Calculated properties

Within r2SCAN+rVV10, Na3PO4 (Pmn21) is found to have a density of 2.54 g/cm³, an energy above competing phases of 22 meV/atom and a cohesive energy of 4.68 eV/atom. As measured, Na3PO4 (P-421c) has a cohesive energy of 3550.7 kJ/mol (enthalpy of atomisation at 298.15 K). Within DFT (r2SCAN), LiIn2SbO6 (Pmn2_1, no. 31) is found to have a density of 6.17 g/cm³. half-Heusler LiCdSb was studied in DFT (r2SCAN), where its density equals 5.49 g/cm³, its energy above competing phases equals 81 meV/atom and its cohesive energy equals 2.13 eV/atom. Li3P2 (Immm, no. 71) was studied in DFT-PBEsol, where its density equals 1.86 g/cm³ and its states at Fermi level equals 0.21 per eV per atom. Within r2SCAN+rVV10, Na3VS4 (I-43m) is found to have a density of 2.43 g/cm³, an energy above competing phases of 31 meV/atom and a cohesive energy of 3.79 eV/atom. LuCl3 (P6_3/mmc, no. 194) was studied in rev-vdW-DF2, where its density equals 3.74 g/cm³ and its energy above competing phases equals 108 meV/atom. Experiment gives LuCl3 (C2/m) a density of 3.98 g/cm³ (given as specific gravity). CsSH (I4/m, no. 87) was studied in r2SCAN+rVV10, where its density equals 3.65 g/cm³, its energy above competing phases equals -198 meV/atom and its cohesive energy equals 3.04 eV/atom. Bi2GeO5 (Cmc2_1, no. 36) was studied in DFT (r2SCAN), where its density equals 8.09 g/cm³, its energy above competing phases equals 8 meV/atom and its cohesive energy equals 4.36 eV/atom. Mn2Cr2Te5 (R-3m, no. 166) was studied in r2SCAN+rVV10, where its density equals 6.31 g/cm³, its energy above competing phases equals 58 meV/atom, its cohesive energy equals 3.44 eV/atom and its states at Fermi level equals 0.20 per eV per atom. CsLi2Cl3 (Cmcm) was studied in r2SCAN+rVV10, where its density equals 2.73 g/cm³, its energy above competing phases equals 18 meV/atom and its cohesive energy equals 3.51 eV/atom. Bi2TeS2 (R3m) was studied in DFT (r2SCAN), where its density equals 6.76 g/cm³ and its cohesive energy equals 2.91 eV/atom. Within r2SCAN+rVV10, AgCu2VTe4 (P-42m) is found to have a density of 6.13 g/cm³, an energy above competing phases of 29 meV/atom and a cohesive energy of 3.54 eV/atom. RaRu2Sb2 (I4/mmm, no. 139) was studied in r2SCAN+rVV10, where its density equals 8.82 g/cm³, its energy above competing phases equals 69 meV/atom, its cohesive energy equals 4.59 eV/atom and its states at Fermi level equals 0.31 per eV per atom. Within r2SCAN+rVV10, Cs2PtF4 (P4/mmm, no. 123) is found to have a density of 5.39 g/cm³, an energy above competing phases of 67 meV/atom and a cohesive energy of 3.94 eV/atom. Within DFT (r2SCAN), PtGeSb (P2_1/c, no. 14) is found to have a density of 10.48 g/cm³, a cohesive energy of 4.50 eV/atom and a states at Fermi level of 0.019 per eV per atom. Within DFT-PBEsol, LaPt2Zn2 (I4/mmm, no. 139) is found to have a density of 11.59 g/cm³ and a states at Fermi level of 0.42 per eV per atom. Within DFT (r2SCAN), SrCu2Al (R-3m) is found to have a density of 4.75 g/cm³, an energy above competing phases of -21 meV/atom, a cohesive energy of 3.55 eV/atom and a states at Fermi level of 0.44 per eV per atom. Cd2SCl2 (P3m1, no. 156) was studied in r2SCAN+D4, where its density equals 4.36 g/cm³. Ba4Mg3Ge20 (Pm-3n, no. 223) was studied in DFT (r2SCAN), where its density equals 5.22 g/cm³, its energy above competing phases equals 23 meV/atom, its cohesive energy equals 3.68 eV/atom and its states at Fermi level equals 0.21 per eV per atom. MnPtBr6 (R-3, no. 148) was studied in r2SCAN+U+rVV10, where its density equals 5.85 g/cm³ and its energy above competing phases equals 65 meV/atom. TiNb8C8 (P-31m, no. 162) was studied in DFT-PBEsol, where its density equals 7.54 g/cm³ and its states at Fermi level equals 0.27 per eV per atom. Within DFT-PBEsol, TcRuAl2 (Fm-3m) is found to have a density of 7.78 g/cm³ and a states at Fermi level of 0.96 per eV per atom. Within DFT (r2SCAN), LuZn2Ga2 (I4/mmm, no. 139) (spin polarisation off) is found to have a density of 8.52 g/cm³, a cohesive energy of 2.97 eV/atom and a states at Fermi level of 0.154 per eV per atom. Within DFT (r2SCAN), SrMgHg2 (P4/mmm) is found to have a density of 8.37 g/cm³, an energy above competing phases of 58 meV/atom, a cohesive energy of 1.51 eV/atom and a states at Fermi level of 0.48 per eV per atom. Within r2SCAN+rVV10, LiSH (R3m) is found to have a density of 1.44 g/cm³, an energy above competing phases of 70 meV/atom and a cohesive energy of 3.14 eV/atom. In experiments on LiSH (P42/mmc), the density is 1.38 g/cm³. NaMnSb (P4/nmm, no. 129) was studied in DFT (r2SCAN), where its density equals 4.47 g/cm³, its energy above competing phases equals -152 meV/atom and its cohesive energy equals 2.80 eV/atom. In the lab, it shows a density of 4.39 g/cm³ (Cu2Sb type, measured density). NiSiP (P2_1/c, no. 14) was studied in DFT (r2SCAN), where its density equals 4.86 g/cm³, its energy above competing phases equals 77 meV/atom, its cohesive energy equals 4.56 eV/atom and its states at Fermi level equals 0.10 per eV per atom. Within DFT (r2SCAN), MgGeTeO6 (P312, no. 149) is found to have a density of 5.47 g/cm³, an energy above competing phases of -2 meV/atom and a cohesive energy of 4.56 eV/atom. Within DFT (r2SCAN), ε-TaN (P-62m, no. 189) is found to have a density of 14.25 g/cm³, an energy above competing phases of -108 meV/atom, a cohesive energy of 7.73 eV/atom and a states at Fermi level of 0.08 per eV per atom. Measurements on it find a density of 13800 kg/m³ (ε, hexagonal) and a cohesive energy of 7.8 eV per atom (hexagonal, atomization enthalpy at 298 K, thermochemical cycle). SrCd2Sb2 (P-3m1, no. 164) was studied in DFT (r2SCAN), where its density equals 6.00 g/cm³, its energy above competing phases equals -66 meV/atom and its cohesive energy equals 2.46 eV/atom. Within DFT (r2SCAN), Nb2B3 (Cmcm, no. 63) is found to have a density of 7.19 g/cm³, an energy above competing phases of -7 meV/atom, a cohesive energy of 7.11 eV/atom and a states at Fermi level of 0.27 per eV per atom. Within DFT (r2SCAN), LaIr2GeSi (I4mm, no. 107) is found to have a density of 11.37 g/cm³, an energy above competing phases of -3 meV/atom and a states at Fermi level of 0.32 per eV per atom.